First-principles data

According to DFT (PBEsol), the band of the umbrella of CH3 bonded to N (one mode per cell) at the reacting site before the step O-Hf(C5H5)(NMe2)(OH)* + H2O → O-Hf(C5H5)(OH)2* + HNMe2 (earlier: HfCp(NMe2)3 binds at O-H and loses NMe2 as HNMe2, then H2O replaces the grafted group's NMe2 with OH, releasing HNMe2) on SiO₂(101) (α-cristobalite, 4.9 single silanols/nm²) (1.6 nm² supercell) (remark: not checked against measurements; rough, from few k-points) has an infrared intensity (per cell, summed over both in-plane directions) of 0.0 km/mol.